Calculated properties

Crystal; Symmetry; System; Theory; Result
Zr27O49 (zirconium oxide); #156; under biaxial strain of +0.8% in the (11-20) plane; GGA-PBEsol; "energy relative to the unstrained cell 1.539 meV/atom; mean in-plane stress, positive in tension 2.686 GPa"
Ti2Cu6B (titanium copper boride); #225; -; r²SCAN; density of states within about 0.2 eV of the Fermi level 1.070 states/eV per atom
BaYMn4P4 (barium yttrium manganese phosphide); #123; at p = 3 GPa; SevenNet-l3i5 (machine-learned potential); volume 16.0 Å³/atom
Zr3PO; #161; R3 ordering, 100% unlike pairs; r²SCAN; volume 17.5 Å³/atom